| compound | symmetry | system | theory | remark | result |
|---|---|---|---|---|---|
| Se vacancy with added H near the interface of amorphous HfO2 on monolayer WSe2 | - | 1.6 Å from interface 1, on the WSe₂ monolayer side | HSE06+D3(BJ) | one site in one model; one charge is only metastable; this method missed its lab check | trap level Et(-2/-3) measured from EV of the WSe₂ monolayer 2.29 eV |
| Ru(CH3CH) adsorbed on Ru(0001) | - | - | RPBE//rev-vdW-DF2 | the same calculation in rev-vdW-DF2 missed its lab check | formation energy, ΔE_form, using solid Ru, CH₄ gas and H₂ gas as references 3.08 eV |
| InTaS₂ | P6̄m2 | DFT-r2SCAN optimised crystal structure | HSE06 + Boltzmann transport with a constant mean free path | the same calculation in r2SCAN missed its lab check; so anisotropic that a polycrystal's value can lie far from the mean | apparent Hall density at T = 295 K based on the magnitude of the average RH 1.35 ×10²² cm⁻³; Hall mobility per nm of mean free path at 295 K 2.16 cm² V⁻¹ s⁻¹ |
| amorphous SiO2 with 4.1 OH per nm² | - | C atom (in a molecule with no bond to the surface; bonded to 3 H and C) of intact adsorbed Si(nPr)(OMe)3, coverage 0.69 per nm² | r2SCAN ΔSCF on r2SCAN+rVV10 geometries | not checked against measurements; one small patch, and a learned potential made the glass; the surface is metastable, as it has a lower form | core-level C 1s binding-energy shift (relative to C bonded to 3 H and C in gaseous Si(nPr)(OMe)3) -0.96 eV; initial-state part of the C 1s shift (relative to C bonded to 3 H and C in gaseous Si(nPr)(OMe)3) 0.00 eV; final-state (screening) part of the C 1s shift (relative to C bonded to 3 H and C in gaseous Si(nPr)(OMe)3) -0.96 eV |
| gas-phase reaction MoOF4 + Si(OH)(OSiH3)3 → MoO(OH)F3 + SiF(OSiH3)3 | - | second reactant: a molecular model of a lone silanol; surface modeled: silica | transition-state theory with Eckart tunneling on PBE0-D3(BJ)//ωB97X-D3(BJ) | not checked against measurements | log10 of the bimolecular rate constant in cm³/(molecule·s) at 100 °C (high-pressure limit) -20.0; log10 of the bimolecular rate constant in cm³/(molecule·s) at 200 °C (high-pressure limit) -19.3; log10 of the bimolecular rate constant in cm³/(molecule·s) at 300 °C (high-pressure limit) -18.8; log10 of the bimolecular rate constant in cm³/(molecule·s) at 400 °C (high-pressure limit) -18.5 |
| bare Cu(100) | - | O atom (in ClMoO2; bonded to Mo, and to Cu of the surface) of reacted MoO2Cl2 (split into ClMoO2 (on Cu) and Cl (on Cu)), coverage 0.99 per nm² | PBEsol ΔSCF on r2SCAN+rVV10 geometries | not checked against measurements; other products may be lower | O 1s core-level shift (CLS) from O bound to Mo in gas-phase MoO₂Cl₂ after conversion to the vacuum scale by adding the adsorbate-free surface's work function -3.35 eV |
| rutile (titanium dioxide) | - | phosphorus on the titanium site (PTi), optimal growth conditions for doping, P at 0 eV and Ti at -3.14 eV on a chemical-potential scale where the pure elements are 0 | r2SCAN with HSE06 band edges + a polaron self-interaction correction | not checked against measurements | defect formation energy ΔHD,q (q = 0, EF = EV) 2.23 eV |
| substrate-free ZrO₂ film with a thickness of 8 cation layers, cut parallel to the (101) plane of the polar Pca21 crystal | - | bare slab, polar direction along c | r2SCAN+rVV10 | not checked against measurements; it may have no barrier to the lower form; only metastable; the k-mesh can miss a band edge | ionization potential of the positively poled surface 4.94 eV; ionization potential of the negatively polarized surface 6.62 eV; electron affinity E_vac − EC on the side with positive bound polarization charge 2.29 eV; EA (negative polar face) 3.97 eV; calculated energy gap (counting any surface states) 2.6 eV |
| CH2 adsorbed on bare W(110) | - | coverage 0.88 per nm², intact | r2SCAN+rVV10 | this method missed its lab check | E_ads (negative for stable adsorption) -5.02 eV |
| aqueous-phase hydrolysis of the Al-O linkage by water in the AlF₂(H₂O)-OAl(OH)₂(H₂O) cluster representing Al₂O₃ | - | neat H₂O, hydrolytic route, 3 added explicit H₂O | LC-ωPBE-D3(BJ)/SMD//B3LYP-D4 | this method missed its lab check; includes the metal's uptake of water; the metal may hold too few waters; forms with a further bridge, which can be much lower, were left out | ΔG of the reactant complex vs. separated reactants (25 °C) -38.2 kJ mol⁻¹; Gibbs energy of activation Δ‡G from separated reactants (aluminum–oxygen bond cleavage, T = 25 °C) 13.0 kJ mol⁻¹; relative Gibbs energy of the post-reaction complex (25 °C, separated reactants as zero) -11.3 kJ mol⁻¹ |
| dissociative electron attachment to gas-phase TeCl₃ yielding TeCl₂⁻ + Cl | - | - | CCSD(T)//ωB97X-D3(BJ) | not checked against measurements | reaction threshold energy from thermochemistry at 0 K -1.13 eV |
| ligand dissociation step (cyclo[C(CH₂)CHCHCHCH])Rh(CHD)(ad) → cyclo[C(CH₂)CHCHCHCH](ad) + Rh(CHD)(ad) on the (211) facet of Rh | - | chd: 1,3-cyclohexadiene | rev-vdW-DF2 | this method puts whole depositions too far uphill; a bond is so stretched that an adsorbate may be little more than its pieces | ΔE_rxn (species adsorbed separately) -0.69 eV |
| the reaction Ti(CH3NCH2)(N(CH3)2)Cl2* → Ti(N(CH3)2)Cl2* + CH3NCH2* on Al-terminated γ-TiAl(110) | - | - | harmonic transition-state theory on r2SCAN+rVV10//rev-vdW-DF2 | the same calculation in rev-vdW-DF2 missed its lab check on barriers; the slab's lower magnetic state isn't used | log₁₀ of the forward rate constant kf (s⁻¹) at 200 °C 6.8; log₁₀ of the forward rate constant kf (s⁻¹) at 300 °C 8.0; log₁₀ of the forward rate constant kf (s⁻¹) at 400 °C 8.9; log₁₀(k_−1/s⁻¹), reverse step, per site with θ = 1 for each reacting adsorbate, T = 300 °C 8.1 |
| gas-phase dissociative electron attachment e⁻ + ZnCl(OPh) → Zn(OPh)⁻ + Cl | - | - | PBE0-D3(BJ)//ωB97X-D3(BJ) | not checked against measurements | reaction threshold energy from thermochemistry at 0 K 2.15 eV |
| hydroxylated hexagonal La₂O₃(0001) slab with a surface OH concentration of 10.0 nm⁻² | - | inhibitor layer of butanethiol (bound by BuSH + OH* → C4H9S* + H2O), 1.20 nm² supercell | r2SCAN+rVV10 | this method missed its lab check on layers' densities and losses; the slab has a lower form | incremental reaction energy per molecule from 0 to 0.8 molecules per nm² -0.49 eV; incremental reaction energy per molecule from 0.8 to 1.7 molecules per nm² -0.28 eV; incremental reaction energy per molecule from 1.7 to 2.5 molecules per nm² -0.17 eV; incremental reaction energy per molecule from 2.5 to 3.3 molecules per nm² -0.17 eV; incremental reaction energy per molecule from 3.3 to 4.2 molecules per nm² 0.04 eV; incremental reaction energy per molecule from 4.2 to 5 molecules per nm² 0.09 eV |
| interstitial O in non-crystalline Ga₂O₃ | - | at a site where it relaxes in charge state 0 to a peroxide ion, with O–Ga bonds of 1.97 and 2.01 Å on one O and 1.88 and 2.12 Å on the other | HISS | a learned potential made the glass; not checked against measurements, and a related check on crystals missed; a single hole may be bound too weakly; one site in one model | (1−/0) thermodynamic transition level below the conduction band edge 1.88 eV; (2−/1−) thermodynamic transition level below the conduction band edge 2.78 eV; acceptor ionization energy (1−/0) 2.85 eV; (2−/1−) thermodynamic transition level above the valence band edge 1.95 eV |
| the first transition state in the aqueous cleavage of the Si-C bond of SiF3-CH3 (a cluster model of a low-k organosilicate) by OH⁻ | - | no further explicit waters, etchant at 1 mol/L, associative path; at this point: Si-O forms | ωB97M-V/SMD//B3LYP-D4 | - | Wiberg bond order between the central Si and the leaving C 0.84; charge of the central Si in Knizia's intrinsic atomic orbital scheme 2.01 e; IAO atomic charge on the departing C atom -0.96 e; WBI of the forming Si–O bond 0.08 |
| the reaction Al(C2H5)F2* → Al(C2H5)F* + F* on Al/Co-terminated CoAl(110) | - | - | r2SCAN+rVV10//rev-vdW-DF2 | the same calculation in rev-vdW-DF2 missed its lab check; the slab's lower magnetic state isn't used | Ea from the adsorbed reactant 0.48 eV; saddle-point energy with respect to the gaseous reactant -1.47 eV |
| gallium nitride (GaN) | - | sodium on the gallium site (NaGa), charge 0, spin 1, about Cs symmetry, nucleus: Ga with 4 N at 1.93 to 1.96 Å, 1.96 Å from the atom with the most spin, mean of 2 alike | PBEsol on HSE06 geometries | - | nuclear quadrupole coupling constant (NQCC) of gallium-69 10.5 MHz; atomic spin population (Voronoi partitioning) 0.000 electrons |
| reaction Ti(N(CH3)2)2NCl* → Ti(N(CH3)2)2N* + Cl* on N/Ti-terminated TiN(100) | - | - | harmonic transition-state theory on rev-vdW-DF2 | this method missed its lab check on barriers | log₁₀ of the forward rate constant kf (s⁻¹) at 200 °C 4.1; log₁₀ of the forward rate constant kf (s⁻¹) at 300 °C 5.7; log₁₀ of the forward rate constant kf (s⁻¹) at 400 °C 6.8; log₁₀(k_−1/s⁻¹), reverse step, per site with θ = 1 for each reacting adsorbate, T = 300 °C 9.3 |
| gaseous MoCl5(SH)⁻ | - | doublet, anion of: pentachloro(sulfanyl)molybdenum | ωB97X-D3(BJ) | - | zero-point vibrational energy 0.437 eV; min. harmonic vib. freq. 51 cm⁻¹; max. harmonic vib. freq. 2743 cm⁻¹ |
| dissociative electron attachment to gas-phase SiHBr₃ yielding SiHBr₂⁻ + Br | - | - | ωB97M-V//ωB97X-D3(BJ) | not checked against measurements | reaction threshold energy from thermochemistry at 0 K 1.22 eV |
| the gas-phase ion-pair formation e⁻ + Si(NMe2)2(OH) → Si(NMe2)(OH)⁺ + NMe2⁻ + e⁻ | - | - | PBE0-D3(BJ)//ωB97X-D3(BJ) | not checked against measurements | reaction threshold energy from thermochemistry at 0 K 9.62 eV |
| Pt₉Cu₃B₅ | P6̄2m | DFT-r2SCAN optimised crystal structure | LAK + Boltzmann transport with a constant mean free path | the same calculation in r2SCAN missed its lab check; the mean Hall coefficient's sign depends on the scattering that is assumed; so anisotropic that a polycrystal's value can lie far from the mean | ordinary RH at 295 K (H ∥ a, low-field limit, negative if electron-like) -6.73 ×10⁻¹⁰ m³/C; ordinary weak-field Hall coefficient at 295 K with the field along the c axis (negative for electron-like carriers) 5.79 ×10⁻¹⁰ m³/C; direction-averaged ordinary low-field Hall coefficient RH at 295 K (negative for electrons) -2.56 ×10⁻¹⁰ m³/C |